Calculated properties

magnetite (Fe₃O₄) (uniaxially strained by +2% along [110]) was studied in DFT-HSE06, where its theoretical energy band gap equals 0.00 eV.
Bi2 Ca1 O8 Sn1 [Cmmm] was studied in DFT-r2SCAN, where its enthalpy of formation equals -1.56 eV atom⁻¹.
Within DFT-PBEsol, Al2 Mg6 Sr1 [P4/mmm] is found to have a mean atomic volume of 24.0 Å^3/atom.
Ba1 Ca1 Pb1 [P4/nmm] was studied in HISS, where its CBM effective mass equals 0.20 m_e.